Simulation summary

We ran r2SCAN on C1 In2 Tb6 (Fm-3m) and found that its density is 8.40 g/cm³, its energy above competing phases is 0 meV/atom and its states at Fermi level is 0.83 per eV per atom. We ran r2SCAN on Ga2 S5 Sr2 (Pbca) and found that its density is 3.71 g/cm³, its energy above competing phases is 7 meV/atom and its cohesive energy is 4.28 eV/atom. We ran r2SCAN+rVV10 on B1 Cl4 Cu1 (P-42c) and found that its density is 2.86 g/cm³, its energy above competing phases is 32 meV/atom and its cohesive energy is 3.58 eV/atom. When C2 K2 Pd1 (P-3m1) is calculated with r2SCAN, the density is 2.91 g/cm³, the energy above competing phases is -25 meV/atom and the cohesive energy is 4.27 eV/atom. We ran r2SCAN on CaAl4O7 (Pnma) and found that its density is 2.57 g/cm³, its energy above competing phases is 111 meV/atom and its cohesive energy is 6.24 eV/atom. As measured, CaAl4O7 (C2/c) has a density of 2.91 g/cm³ (293 K). We ran r2SCAN on Ce1 Sb1 Zr1 (I4/mmm) and found that its density is 7.09 g/cm³, its energy above competing phases is 48 meV/atom, its cohesive energy is 4.96 eV/atom and its states at Fermi level is 0.83 per eV per atom. We ran r2SCAN on Dy3 Ga4 Sm2 (P21/c) and found that its density is 7.80 g/cm³, its energy above competing phases is -4 meV/atom and its states at Fermi level is 0.67 per eV per atom. We ran PBEsol on Sb1 Sc5 Se4 (Immm) and found that its density is 5.34 g/cm³, its energy above competing phases is 44 meV/atom and its states at Fermi level is 0.56 per eV per atom. We ran r2SCAN+rVV10 on Na1 Pb4 S5 (Immm) and found that its density is 6.76 g/cm³, its energy above competing phases is 13 meV/atom, its cohesive energy is 3.60 eV/atom and its states at Fermi level is 0.36 per eV per atom. When Heusler Ru2NbAl is calculated with r2SCAN, the density is 9.18 g/cm³, the energy above competing phases is -185 meV/atom, the cohesive energy is 6.40 eV/atom and the states at Fermi level is 0.04 per eV per atom. We ran r2SCAN on Ca2 Na1 O6 Os1 (P21) and found that its density is 5.11 g/cm³, its energy above competing phases is 10 meV/atom, its cohesive energy is 5.21 eV/atom and its states at Fermi level is 0.38 per eV per atom. When LaMnSbO (P4/nmm) is calculated with r2SCAN, the density is 6.35 g/cm³, the energy above competing phases is -104 meV/atom and the cohesive energy is 5.16 eV/atom. When CeMn3Cr4O12 (Im-3) is calculated with r2SCAN+U, the density is 5.75 g/cm³ and the energy above competing phases is 13 meV/atom. When Bi1 In1 Ti6 (Amm2) is calculated with PBEsol, the density is 7.12 g/cm³, the energy above competing phases is 8 meV/atom and the states at Fermi level is 0.82 per eV per atom. We ran r2SCAN on Ge2 Li4 Mg1 N6 Sr2 (C2/m) and found that its density is 4.11 g/cm³, its energy above competing phases is 42 meV/atom and its cohesive energy is 3.90 eV/atom. We ran r2SCAN on Cu2 O3 Si1 (Cmc21) and found that its density is 4.72 g/cm³, its energy above competing phases is 149 meV/atom and its cohesive energy is 5.11 eV/atom. When Ca2 Rh3 Si5 (C2/c) is calculated with r2SCAN, the density is 5.35 g/cm³, the energy above competing phases is 7 meV/atom, the cohesive energy is 5.23 eV/atom and the states at Fermi level is 0.28 per eV per atom. We ran r2SCAN on In5 Sc3 (Cmmm) and found that its density is 6.54 g/cm³, its energy above competing phases is 22 meV/atom, its cohesive energy is 3.48 eV/atom and its states at Fermi level is 0.45 per eV per atom. When B2 Rh3 Y1 (P6/mmm) is calculated with r2SCAN, the density is 8.87 g/cm³, the energy above competing phases is 2 meV/atom, the cohesive energy is 6.24 eV/atom and the states at Fermi level is 0.36 per eV per atom. When P2 Sc3 Te1 (P63/mmc) is calculated with r2SCAN, the density is 4.32 g/cm³, the energy above competing phases is -9 meV/atom, the cohesive energy is 5.17 eV/atom and the states at Fermi level is 0.27 per eV per atom. When HfZr3N4 (Pm-3m) is calculated with r2SCAN, the density is 8.84 g/cm³, the energy above competing phases is 40 meV/atom, the cohesive energy is 7.24 eV/atom and the states at Fermi level is 0.32 per eV per atom. We ran vdW-DF-cx on Ca2ScO3 (P-3m1) and found that its density is 3.85 g/cm³, its energy above competing phases is 35 meV/atom and its states at Fermi level is 0.21 per eV per atom. We ran r2SCAN on Ni2 Sc6 Si1 (Immm) and found that its density is 3.97 g/cm³, its energy above competing phases is 39 meV/atom, its cohesive energy is 4.66 eV/atom and its states at Fermi level is 0.68 per eV per atom. When In1 S3 Sc1 (I41/amd) is calculated with r2SCAN, the density is 3.63 g/cm³, the energy above competing phases is 29 meV/atom and the cohesive energy is 4.51 eV/atom. We ran r2SCAN+rVV10 on In1 La2 Te1 (P4/mmm) and found that its density is 7.02 g/cm³, its energy above competing phases is 150 meV/atom, its cohesive energy is 4.51 eV/atom and its states at Fermi level is 0.72 per eV per atom. When C1 Th2 (Fd-3m) is calculated with r2SCAN, the density is 10.51 g/cm³, the energy above competing phases is 52 meV/atom, the cohesive energy is 6.74 eV/atom and the states at Fermi level is 0.84 per eV per atom. We ran r2SCAN on C1 Hf6 N2 (P-31m) and found that its density is 13.16 g/cm³, its energy above competing phases is 108 meV/atom, its cohesive energy is 7.22 eV/atom and its states at Fermi level is 0.80 per eV per atom. When B2 Co1 Mo1 (Pnma) is calculated with PBEsol, the density is 8.20 g/cm³, the energy above competing phases is 55 meV/atom and the states at Fermi level is 0.66 per eV per atom. We ran r2SCAN+U on Cd1 Cr1 I1 O6 (P312) and found that its density is 5.89 g/cm³ and its energy above competing phases is -11 meV/atom. When Y2Fe2Si2B (C2/m) is calculated with r2SCAN, the density is 5.28 g/cm³, the energy above competing phases is 46 meV/atom, the cohesive energy is 5.30 eV/atom and the states at Fermi level is 0.34 per eV per atom. When Ga1 Se2 Tl1 (I4/mcm) is calculated with r2SCAN+rVV10, the density is 6.94 g/cm³, the energy above competing phases is -81 meV/atom and the cohesive energy is 3.37 eV/atom. As measured, it has a density of 6.72 g/cm³ (TlSe type, high-pressure form II, directly measured density). When BaLaF5 (P21/c) is calculated with r2SCAN, the density is 5.66 g/cm³, the energy above competing phases is 27 meV/atom and the cohesive energy is 5.83 eV/atom.